Simulation summary

Q: What does RPBE give for Zr diffusion along the (10-12)[1-210] symmetric tilt grain boundary in hcp Ru (remark: the same calculation in r2SCAN missed its lab check)?
A: The migration energy of the Zr–vacancy pair on Ru sites along [1-210] is 2.24 eV and the migration energy of the Zr–vacancy pair on Ru sites along [10-1-1] is 3.12 eV.